Simulation summary

* underdense amorphous InGaZnO4 of density 4.75 g/cm³, O atom (neighbours Ga at 1.80 Å (which has 4 O), Ga at 1.84 Å (4 O), Zn at 2.03 Å (4 O)), pristine, quenched model 6, 1 eV broadening, energies calibrated against the measured ZnO peak: LAK with a full core hole on r²SCAN geometries (remark: not checked against measurements; a learned potential made the glass) peak cross-section of the O K-edge absorption (the only peak) 1.16 Mb
* a-InGaZnO (In:Ga:Zn = 2:1:3), O atom (neighbours Ga at 1.88 Å (which has 5 O), In at 2.19 Å (6 O), In at 2.22 Å (6 O), In at 2.29 Å (6 O)), pristine, quenched model 5, 1 eV broadening, energies calibrated against the measured ZnO peak: LAK with a full core hole on r²SCAN geometries (remark: not checked against measurements; a learned potential made the glass) peak cross-section of the O K-edge absorption (1st of 2 peaks) 1.13 Mb, peak cross-section of the O K-edge absorption (2nd of 2 peaks) 0.84 Mb
* amorphous ternary oxide containing indium and zinc in a mole ratio of 1 to 5, O atom (neighbours Zn at 2.00 Å (which has 5 O), Zn at 2.01 Å (4 O), In at 2.03 Å (4 O), Zn at 2.08 Å (4 O)), pristine, quenched model 6, 1 eV broadening, energies calibrated against the measured ZnO peak: r²SCAN with half a core hole (remark: not checked against measurements; a learned potential made the glass) peak cross-section of the O K-edge absorption (1st of 3 peaks) 0.95 Mb, peak cross-section of the O K-edge absorption (2nd of 3 peaks) 0.89 Mb, peak cross-section of the O K-edge absorption (3rd of 3 peaks) 0.59 Mb
* a-InGaZnO (In:Ga:Zn = 3:2:1), O atom (neighbours Ga at 1.86 Å (which has 4 O), Zn at 1.99 Å (4 O), In at 2.04 Å (4 O)), pristine, quenched model 5, 1 eV broadening, energies calibrated against the measured ZnO peak: r²SCAN with half a core hole (remark: not checked against measurements; a learned potential made the glass) peak cross-section of the O K-edge absorption (1st of 4 peaks) 0.88 Mb, peak cross-section of the O K-edge absorption (2nd of 4 peaks) 1.08 Mb, peak cross-section of the O K-edge absorption (3rd of 4 peaks) 0.58 Mb, peak cross-section of the O K-edge absorption (4th of 4 peaks) 0.49 Mb
* amorphous ternary oxide containing indium and zinc in a mole ratio of 1 to 2, O atom (of a hydroxyl; neighbours In at 2.17 Å (which has 5 O), In at 2.33 Å (6 O), In at 2.34 Å (5 O); H at 0.970 Å; 0.97 Å from the defect) at interstitial H (charge +1; as a hydroxyl; nearest metals In at 2.5 Å, In at 2.5 Å, In at 2.6 Å, In at 2.7 Å and In at 3.5 Å), 1 eV broadening applied, energy calibrant: measured ZnO peak: r²SCAN with half a core hole (remark: not checked against measurements; a learned potential made the glass; includes a lasting rearrangement of the glass) peak cross-section of the O K-edge absorption (1st of 3 peaks) 1.00 Mb, peak cross-section of the O K-edge absorption (2nd of 3 peaks) 1.05 Mb, peak cross-section of the O K-edge absorption (3rd of 3 peaks) 0.44 Mb
* a-InGaZnO (In:Ga:Zn = 3:1:2), O atom (neighbours Zn at 1.99 Å (which has 4 O), In at 2.14 Å (6 O), In at 2.23 Å (6 O), In at 2.25 Å (5 O)), pristine, quenched model 5, 1 eV broadening, energies calibrated against the measured ZnO peak: LAK with a full core hole on r²SCAN geometries (remark: not checked against measurements; a learned potential made the glass) peak cross-section of the O K-edge absorption (1st of 3 peaks) 1.07 Mb, peak cross-section of the O K-edge absorption (2nd of 3 peaks) 0.95 Mb, peak cross-section of the O K-edge absorption (3rd of 3 peaks) 0.41 Mb
* amorphous Ga-Zn oxide (Ga:Zn = 1:1), O atom (neighbours Ga at 1.86 Å (which has 4 O), Ga at 1.86 Å (5 O), Zn at 2.21 Å (4 O), Zn at 2.27 Å (5 O); 2.61 Å from the defect) at an O vacancy (charge +2; the missing O was bonded to 2 Ga and 1 Zn; nearest metals Zn at 1.5 Å, Ga at 2.1 Å, Ga at 2.9 Å, Zn at 3.1 Å and Ga at 3.3 Å), 1 eV broadening, energy scale calibrated to ZnO's measured peak: LAK with a full core hole on r²SCAN geometries (remark: not checked against measurements; a learned potential made the glass; includes a lasting rearrangement of the glass) peak cross-section of the O K-edge absorption (1st of 4 peaks) 1.20 Mb, peak cross-section of the O K-edge absorption (2nd of 4 peaks) 0.57 Mb, peak cross-section of the O K-edge absorption (3rd of 4 peaks) 0.76 Mb, peak cross-section of the O K-edge absorption (4th of 4 peaks) 0.38 Mb
* amorphous In-Ga-Zn oxide (In:Ga:Zn = 5:1:3), O atom (neighbours In at 2.07 Å (which has 5 O), In at 2.18 Å (6 O), In at 2.23 Å (5 O), In at 2.47 Å (6 O)), defect-free, quenched sample 6, 1 eV broadening, energy scale calibrated to ZnO's measured peak: LAK with a full core hole on r²SCAN geometries (remark: not checked against measurements; a learned potential made the glass) peak cross-section of the O K-edge absorption (1st of 3 peaks) 0.87 Mb, peak cross-section of the O K-edge absorption (2nd of 3 peaks) 0.67 Mb, peak cross-section of the O K-edge absorption (3rd of 3 peaks) 0.69 Mb
* Ga2O3 with an amorphous structure, O atom (neighbours Ga at 1.76 Å (which has 4 O), Ga at 1.83 Å (5 O)), pristine, quenched model 5, 1 eV broadening, energies calibrated against the measured ZnO peak: r²SCAN with half a core hole (remark: not checked against measurements; a learned potential made the glass) peak cross-section of the O K-edge absorption (1st of 5 peaks) 1.04 Mb, peak cross-section of the O K-edge absorption (2nd of 5 peaks) 1.01 Mb, peak cross-section of the O K-edge absorption (3rd of 5 peaks) 0.53 Mb, peak cross-section of the O K-edge absorption (4th of 5 peaks) 0.46 Mb, peak cross-section of the O K-edge absorption (5th of 5 peaks) 0.45 Mb
* amorphous ternary oxide containing indium and gallium in a mole ratio of 1 to 1, O atom (neighbours Ga at 2.01 Å (which has 4 O), In at 2.17 Å (5 O), In at 2.19 Å (6 O), In at 2.22 Å (5 O); 1.63 Å from the defect) at an O vacancy (charge +2; the missing O was bonded to 4 In; nearest metals In at 2.1 Å, In at 2.2 Å, In at 2.2 Å, In at 2.2 Å and Ga at 3.4 Å), 1 eV broadening applied, energy calibrant: measured ZnO peak: r²SCAN with half a core hole (remark: not checked against measurements; a learned potential made the glass) peak cross-section of the O K-edge absorption (1st of 4 peaks) 1.23 Mb, peak cross-section of the O K-edge absorption (2nd of 4 peaks) 1.01 Mb, peak cross-section of the O K-edge absorption (3rd of 4 peaks) 0.67 Mb, peak cross-section of the O K-edge absorption (4th of 4 peaks) 0.43 Mb
* amorphous ternary oxide containing gallium and zinc in a mole ratio of 1 to 5, O atom (neighbours Zn at 2.00 Å (which has 4 O), Zn at 2.01 Å (4 O), Zn at 2.03 Å (4 O), Zn at 2.07 Å (4 O)), pristine, quenched model 1, 1 eV broadening, energies calibrated against the measured ZnO peak: r²SCAN with half a core hole (remark: not checked against measurements; a learned potential made the glass) peak cross-section of the O K-edge absorption (1st of 2 peaks) 1.33 Mb, peak cross-section of the O K-edge absorption (2nd of 2 peaks) 0.97 Mb
* a-InGaZnO (In:Ga:Zn = 4:2:3), O atom (neighbours Ga at 1.92 Å (which has 4 O), Zn at 1.94 Å (4 O), Ga at 1.98 Å (5 O), In at 2.63 Å (5 O); 3.35 Å from the defect) at an O vacancy (charge 0; the missing O was bonded to 2 In and 1 Ga; nearest metals Ga at 1.4 Å, In at 1.8 Å, In at 2.3 Å, Zn at 2.7 Å and Zn at 3.4 Å), 1 eV broadening applied, energy calibrant: measured ZnO peak: LAK with a full core hole on r²SCAN geometries (remark: not checked against measurements; a learned potential made the glass) peak cross-section of the O K-edge absorption (1st of 2 peaks) 1.16 Mb, peak cross-section of the O K-edge absorption (2nd of 2 peaks) 0.85 Mb
* a-InGaZnO (In:Ga:Zn = 1:1:2), O atom (neighbours Ga at 1.97 Å (which has 4 O), Ga at 1.98 Å (4 O), Zn at 1.99 Å (4 O), In at 2.31 Å (5 O); 1.99 Å from the defect) at an O vacancy (charge +2; the missing O was bonded to 1 Ga and 3 Zn; nearest metals Zn at 1.7 Å, Zn at 2.4 Å, Ga at 2.4 Å, Zn at 3.0 Å and Ga at 3.3 Å), 1 eV broadening applied, energy calibrant: measured ZnO peak: LAK with a full core hole on r²SCAN geometries (remark: not checked against measurements; a learned potential made the glass; includes a lasting rearrangement of the glass) peak cross-section of the O K-edge absorption (1st of 4 peaks) 0.97 Mb, peak cross-section of the O K-edge absorption (2nd of 4 peaks) 0.59 Mb, peak cross-section of the O K-edge absorption (3rd of 4 peaks) 0.57 Mb, peak cross-section of the O K-edge absorption (4th of 4 peaks) 0.54 Mb
* amorphous ternary oxide containing indium and gallium in a mole ratio of 1 to 5, O atom (neighbours Ga at 1.85 Å (which has 4 O), Ga at 1.93 Å (5 O), Ga at 1.96 Å (5 O)), pristine, quenched model 1, 1 eV broadening, energies calibrated against the measured ZnO peak: LAK with a full core hole on r²SCAN geometries (remark: not checked against measurements; a learned potential made the glass) peak cross-section of the O K-edge absorption (1st of 3 peaks) 1.36 Mb, peak cross-section of the O K-edge absorption (2nd of 3 peaks) 0.70 Mb, peak cross-section of the O K-edge absorption (3rd of 3 peaks) 0.56 Mb
* amorphous In-Ga-Zn oxide (In:Ga:Zn = 3:1:1), O atom (neighbours Ga at 1.82 Å (which has 4 O), Zn at 1.97 Å (4 O), In at 2.11 Å (5 O)), defect-free, quenched sample 7, 1 eV broadening, energy scale calibrated to ZnO's measured peak: r²SCAN with half a core hole (remark: not checked against measurements; a learned potential made the glass) peak cross-section of the O K-edge absorption (1st of 2 peaks) 1.16 Mb, peak cross-section of the O K-edge absorption (2nd of 2 peaks) 0.64 Mb
* amorphous ternary oxide containing gallium and zinc in a mole ratio of 1 to 2, O atom (neighbours Ga at 1.85 Å (which has 4 O), Zn at 1.97 Å (4 O), Zn at 2.02 Å (4 O), Zn at 2.12 Å (5 O)), pristine, quenched model 6, 1 eV broadening, energies calibrated against the measured ZnO peak: r²SCAN with half a core hole (remark: not checked against measurements; a learned potential made the glass) peak cross-section of the O K-edge absorption (1st of 3 peaks) 1.09 Mb, peak cross-section of the O K-edge absorption (2nd of 3 peaks) 0.86 Mb, peak cross-section of the O K-edge absorption (3rd of 3 peaks) 0.94 Mb
* a-InGaZnO (In:Ga:Zn = 2:2:1), O atom (of a hydroxyl; neighbours In at 2.32 Å (which has 6 O), In at 2.34 Å (5 O), In at 2.35 Å (6 O); H at 0.989 Å; 0.99 Å from the defect) at interstitial H (charge +1; as a hydroxyl; nearest metals In at 2.7 Å, Zn at 2.9 Å, In at 3.0 Å, Zn at 3.0 Å and In at 3.0 Å), 1 eV broadening applied, energy calibrant: measured ZnO peak: r²SCAN with half a core hole (remark: not checked against measurements; a learned potential made the glass; includes a lasting rearrangement of the glass) peak cross-section of the O K-edge absorption (1st of 3 peaks) 0.66 Mb, peak cross-section of the O K-edge absorption (2nd of 3 peaks) 1.12 Mb, peak cross-section of the O K-edge absorption (3rd of 3 peaks) 0.64 Mb
* a-InGaZnO (In:Ga:Zn = 1:3:6), O atom (neighbours Zn at 1.97 Å (which has 4 O), Zn at 2.04 Å (4 O), In at 2.09 Å (5 O), In at 2.33 Å (6 O); 2.45 Å from the defect) at an O vacancy (charge 0; the missing O was bonded to 1 Ga and 3 Zn; nearest metals Ga at 1.4 Å, Zn at 1.7 Å, Zn at 1.8 Å, Zn at 2.5 Å and Zn at 3.5 Å), 1 eV broadening applied, energy calibrant: measured ZnO peak: LAK with a full core hole on r²SCAN geometries (remark: not checked against measurements; a learned potential made the glass) peak cross-section of the O K-edge absorption (1st of 3 peaks) 1.13 Mb, peak cross-section of the O K-edge absorption (2nd of 3 peaks) 0.64 Mb, peak cross-section of the O K-edge absorption (3rd of 3 peaks) 0.62 Mb
* amorphous Ga-Zn oxide (Ga:Zn = 5:1), O atom (neighbours Ga at 1.91 Å (which has 5 O), Zn at 1.92 Å (5 O), Ga at 2.07 Å (5 O), Zn at 2.13 Å (5 O); 3.68 Å from the defect) at an O vacancy (charge 0; the missing O was bonded to 3 Ga; nearest metals Ga at 1.6 Å, Ga at 1.7 Å, Ga at 2.1 Å, Zn at 2.8 Å and Ga at 3.0 Å), 1 eV broadening, energy scale calibrated to ZnO's measured peak: LAK with a full core hole on r²SCAN geometries (remark: not checked against measurements; a learned potential made the glass) peak cross-section of the O K-edge absorption (1st of 4 peaks) 0.63 Mb, peak cross-section of the O K-edge absorption (2nd of 4 peaks) 0.62 Mb, peak cross-section of the O K-edge absorption (3rd of 4 peaks) 0.88 Mb, peak cross-section of the O K-edge absorption (4th of 4 peaks) 0.95 Mb
* amorphous In-Ga-Zn oxide (In:Ga:Zn = 1:2:1), O atom (neighbours Ga at 1.82 Å (which has 4 O), Ga at 1.88 Å (4 O), In at 2.15 Å (5 O)), defect-free, quenched sample 7, 1 eV broadening, energy scale calibrated to ZnO's measured peak: r²SCAN with a full core hole (remark: not checked against measurements; a learned potential made the glass) peak cross-section of the O K-edge absorption (1st of 4 peaks) 1.08 Mb, peak cross-section of the O K-edge absorption (2nd of 4 peaks) 0.91 Mb, peak cross-section of the O K-edge absorption (3rd of 4 peaks) 0.76 Mb, peak cross-section of the O K-edge absorption (4th of 4 peaks) 0.40 Mb
* amorphous ternary oxide containing indium and gallium in a mole ratio of 2 to 1, O atom (neighbours Ga at 1.86 Å (which has 4 O), In at 2.06 Å (6 O), In at 2.09 Å (6 O)), pristine, quenched model 7, 1 eV broadening, energies calibrated against the measured ZnO peak: r²SCAN with half a core hole (remark: not checked against measurements; a learned potential made the glass) peak cross-section of the O K-edge absorption (1st of 2 peaks) 0.79 Mb, peak cross-section of the O K-edge absorption (2nd of 2 peaks) 0.96 Mb
* amorphous In-Zn oxide (In:Zn = 2:1), mean spectrum of 8 random O atoms, defect-free, quenched sample 4, 1 eV broadening, energy scale calibrated to ZnO's measured peak: LAK with a full core hole on r²SCAN geometries (remark: not checked against measurements; a learned potential made the glass) peak cross-section of the O K-edge absorption (1st of 2 peaks) 1.03 Mb, peak cross-section of the O K-edge absorption (2nd of 2 peaks) 0.70 Mb
* In2O3 with an amorphous structure, O atom (neighbours In at 2.10 Å (which has 5 O), In at 2.15 Å (5 O), In at 2.17 Å (6 O), In at 2.18 Å (6 O)), pristine, quenched model 6, 1 eV broadening, energies calibrated against the measured ZnO peak: r²SCAN with a full core hole (remark: not checked against measurements; a learned potential made the glass) peak cross-section of the O K-edge absorption (1st of 4 peaks) 1.30 Mb, peak cross-section of the O K-edge absorption (2nd of 4 peaks) 0.61 Mb, peak cross-section of the O K-edge absorption (3rd of 4 peaks) 0.66 Mb, peak cross-section of the O K-edge absorption (4th of 4 peaks) 0.39 Mb
* amorphous ternary oxide containing gallium and zinc in a mole ratio of 2 to 1, O atom (of a hydroxyl; neighbours Ga at 1.91 Å (which has 5 O), Zn at 1.93 Å (4 O); H at 0.984 Å; 0.98 Å from the defect) at interstitial H (charge +1; as a hydroxyl; nearest metals Ga at 2.4 Å, Ga at 2.5 Å, Zn at 2.5 Å, Ga at 2.6 Å and Ga at 3.4 Å), 1 eV broadening applied, energy calibrant: measured ZnO peak: r²SCAN with a full core hole (remark: not checked against measurements; a learned potential made the glass; includes a lasting rearrangement of the glass) peak cross-section of the O K-edge absorption (1st of 4 peaks) 1.25 Mb, peak cross-section of the O K-edge absorption (2nd of 4 peaks) 0.85 Mb, peak cross-section of the O K-edge absorption (3rd of 4 peaks) 0.76 Mb, peak cross-section of the O K-edge absorption (4th of 4 peaks) 0.47 Mb